DFT results

Solute Ir atoms in cubic W (No. 223) was studied in optB86b-vdW on r2SCAN geometries (remark: the same calculation in r2SCAN missed its lab check), where its equilibrium activation enthalpy of interstitial diffusion, with its most stable site as the zero of energy equals 7.66 eV.
Solute Zn atoms in trigonal Ta2N (No. 162) (chemical-potential range limited by precipitation of the pure elements or by vacancies forming spontaneously, without other compounds as competing phases) was studied in optB86b-vdW on r2SCAN geometries (remark: not checked against measurements), where its Q_int (equilibrium, Ta-rich, from the most stable site) equals 4.41 eV and its Q_int (equilibrium, N-rich, from the most stable site) equals 5.96 eV.
Solute Al atoms in orthorhombic TiSi2 (No. 63) (chemical-potential range limited by precipitation of the pure elements or by vacancies forming spontaneously, without other compounds as competing phases) was studied in PBEsol on r2SCAN geometries (remark: not checked against measurements), where its Q_int (equilibrium, Ti-rich, from the most stable site) equals 6.33 eV and its Q_int (equilibrium, Si-rich, from the most stable site) equals 5.32 eV.
Within PBEsol on r2SCAN geometries, dissolved Be in WSi2 (I4/mmm) (rich limits set by the pure elements or spontaneous vacancies, ignoring other compounds) (remark: not checked against measurements; may not be converged with the cell's size; this route is in doubt) is found to have a Q_int (equilibrium, W-rich, from the most stable site) of 5.55 eV and a Q_int (equilibrium, Si-rich, from the most stable site) of 4.88 eV.
Within RPBE on r2SCAN geometries, dissolved Fe in NbN (P-6m2) (rich limits set by the pure elements or spontaneous vacancies, ignoring other compounds) (remark: not checked against measurements) is found to have a Q_int (equilibrium, Nb-rich, from the most stable site) of 6.53 eV and a Q_int (equilibrium, N-rich, from the most stable site) of 8.44 eV.
Within optB86b-vdW on r2SCAN geometries, dissolved Ir in Pd2Si (P-62m) (rich limits set by the pure elements or spontaneous vacancies, ignoring other compounds) (remark: not checked against measurements; this route is in doubt) is found to have a Q_int (equilibrium, Pd-rich, from the most stable site) of 2.63 eV and a Q_int (equilibrium, Si-rich, from the most stable site) of 3.64 eV.
Solute Rh atoms in cubic RuSi (No. 221) (chemical-potential range limited by precipitation of the pure elements or by vacancies forming spontaneously, without other compounds as competing phases) was studied in PBEsol on r2SCAN geometries (remark: not checked against measurements), where its Q_int (equilibrium, Ru-rich, from the most stable site) equals 7.83 eV and its Q_int (equilibrium, Si-rich, from the most stable site) equals 8.75 eV.
Solute Sn atoms in hexagonal NbSi2 (No. 180) (chemical-potential range limited by precipitation of the pure elements or by vacancies forming spontaneously, without other compounds as competing phases) was studied in optB86b-vdW on r2SCAN geometries (remark: not checked against measurements), where its Q_int (equilibrium, Nb-rich, from the most stable site) equals 5.88 eV and its Q_int (equilibrium, Si-rich, from the most stable site) equals 5.08 eV.
Within optB86b-vdW on r2SCAN geometries, dissolved Au in Nb4N3 (I4/mmm) (rich limits set by the pure elements or spontaneous vacancies, ignoring other compounds) (remark: not checked against measurements) is found to have a Q_int (equilibrium, Nb-rich, from the most stable site) of 4.81 eV and a Q_int (equilibrium, N-rich, from the most stable site) of 6.82 eV.
Solute Cr atoms in hexagonal TiB2 (No. 191) (chemical-potential range limited by precipitation of the pure elements or by vacancies forming spontaneously, without other compounds as competing phases) was studied in optB86b-vdW on r2SCAN geometries (remark: not checked against measurements; may not be converged with the cell's size; this route is in doubt), where its Q_int (equilibrium, Ti-rich, from the most stable site) equals 7.10 eV and its Q_int (equilibrium, B-rich, from the most stable site) equals 10.39 eV.
Solute Cu atoms in cubic NiSi2 (No. 225) (chemical-potential range limited by precipitation of the pure elements or by vacancies forming spontaneously, without other compounds as competing phases) was studied in optB86b-vdW on r2SCAN geometries (remark: not checked against measurements), where its Q_int (equilibrium, Ni-rich, from the most stable site) equals 4.19 eV and its Q_int (equilibrium, Si-rich, from the most stable site) equals 3.70 eV.
Within PBEsol on r2SCAN geometries, solute Fe atoms in hexagonal MoC (No. 187) (chemical-potential range limited by precipitation of the pure elements or by vacancies forming spontaneously, without other compounds as competing phases) (remark: not checked against measurements) is found to have a Q_int (equilibrium, Mo-rich, from the most stable site) of 5.27 eV and a Q_int (equilibrium, C-rich, from the most stable site) of 5.72 eV.
Solute Sn atoms in cubic TiN (No. 225) (chemical-potential range limited by precipitation of the pure elements or by vacancies forming spontaneously, without other compounds as competing phases) was studied in RPBE on r2SCAN geometries (remark: not checked against measurements), where its Q_int (equilibrium, Ti-rich, from the most stable site) equals 10.28 eV and its Q_int (equilibrium, N-rich, from the most stable site) equals 12.05 eV.
Within r2SCAN, dissolved Pt in Ni3Si (Pm-3m) (rich limits set by the pure elements or spontaneous vacancies, ignoring other compounds) (remark: not checked against measurements) is found to have a Q_int (equilibrium, Ni-rich, from the most stable site) of 5.04 eV and a Q_int (equilibrium, Si-rich, from the most stable site) of 5.62 eV.
Solute Pd atoms in orthorhombic RhSi (No. 62) (chemical-potential range limited by precipitation of the pure elements or by vacancies forming spontaneously, without other compounds as competing phases) was studied in optB86b-vdW on r2SCAN geometries (remark: not checked against measurements), where its Q_int (equilibrium, Rh-rich, from the most stable site) equals 2.91 eV and its Q_int (equilibrium, Si-rich, from the most stable site) equals 4.47 eV.
Solute Mn atoms in hexagonal Hf (No. 194) was studied in r2SCAN (remark: this method missed its lab check), where its equilibrium activation enthalpy of interstitial diffusion, with its most stable site as the zero of energy equals 2.24 eV.
Dissolved Be in NbC (Fm-3m) (rich limits set by the pure elements or spontaneous vacancies, ignoring other compounds) was studied in r2SCAN (remark: not checked against measurements; this route is in doubt), where its Q_int (equilibrium, Nb-rich, from the most stable site) equals 3.36 eV and its Q_int (equilibrium, C-rich, from the most stable site) equals 3.30 eV.
Within PBEsol on r2SCAN geometries, solute Nb atoms in orthorhombic IrSi (No. 62) (chemical-potential range limited by precipitation of the pure elements or by vacancies forming spontaneously, without other compounds as competing phases) (remark: not checked against measurements) is found to have a Q_int (equilibrium, Ir-rich, from the most stable site) of 3.79 eV and a Q_int (equilibrium, Si-rich, from the most stable site) of 4.67 eV.
Within r2SCAN, solute Fe atoms in hexagonal Ti (No. 194) (remark: this method missed its lab check) is found to have an equilibrium activation enthalpy of interstitial diffusion, with its most stable site as the zero of energy of 1.30 eV.
Solute Os atoms in tetragonal IrO2 (No. 136) (chemical-potential range limited by precipitation of the pure elements or by vacancies forming spontaneously, without other compounds as competing phases) was studied in optB86b-vdW on r2SCAN geometries (remark: not checked against measurements; this route is in doubt), where its Q_int (equilibrium, Ir-rich, from the most stable site) equals 6.65 eV and its Q_int (equilibrium, O-rich, from the most stable site) equals 9.48 eV.
Within optB86b-vdW on r2SCAN geometries, dissolved W in Ni2Si (Pnma) (rich limits set by the pure elements or spontaneous vacancies, ignoring other compounds) (remark: not checked against measurements; this route is in doubt) is found to have a Q_int (equilibrium, Ni-rich, from the most stable site) of 4.79 eV and a Q_int (equilibrium, Si-rich, from the most stable site) of 5.31 eV.
Solute Re atoms in orthorhombic ZrSi2 (No. 63) (chemical-potential range limited by precipitation of the pure elements or by vacancies forming spontaneously, without other compounds as competing phases) was studied in PBEsol on r2SCAN geometries (remark: not checked against measurements), where its Q_int (equilibrium, Zr-rich, from the most stable site) equals 3.52 eV and its Q_int (equilibrium, Si-rich, from the most stable site) equals 3.52 eV.
Solute Re atoms in hexagonal TaN (No. 187) (chemical-potential range limited by precipitation of the pure elements or by vacancies forming spontaneously, without other compounds as competing phases) was studied in RPBE on r2SCAN geometries (remark: not checked against measurements), where its Q_int (equilibrium, Ta-rich, from the most stable site) equals 10.95 eV and its Q_int (equilibrium, N-rich, from the most stable site) equals 12.84 eV.
Within r2SCAN, solute Zn atoms in cubic Ta (No. 229) (remark: this method missed its lab check) is found to have an equilibrium activation enthalpy of interstitial diffusion, with its most stable site as the zero of energy of 3.63 eV.